DFT results

| Formula | Symmetry | System | Functional | Remark | Result |
|---|---|---|---|---|---|
| C | Fd-3m | Cd on C's site, charge 0, spin 1, about C3v symmetry, nucleus: C with 3 C at 1.49 Å and 1 Cd at 1.89 Å, 3.15 Å from the atom with the most spin | PBEsol on HSE06 geometries | - | ¹³C isotropic hyperfine parameter a_iso -1.00 MHz; b(¹³C) (where A∥ = a + 2b) 1.90 MHz; ∫(ρ↑ − ρ↓) dV over the atom's Voronoi cell 0.046 electrons |
| 4H-SiC | P6_3mc | Ir-on-Si substitution, 4H polytype, charge -1, spin 1, on the hexagonal site of Si, about Cs symmetry, nucleus: C with 4 Si at 1.88 to 1.90 Å, 4.75 Å from the atom with the most spin | HSE06 hybrid DFT | the ground state is unsure | ¹³C isotropic hyperfine parameter a_iso 10.3 MHz; b(¹³C) (where A∥ = a + 2b) 0.99 MHz; ∫(ρ↑ − ρ↓) dV over the atom's Voronoi cell 0.021 electrons; spin-up minus spin-down s occupation in the atom's PAW sphere 0.003 electrons; site-projected net spin of p character (PAW sphere) 0.010 electrons |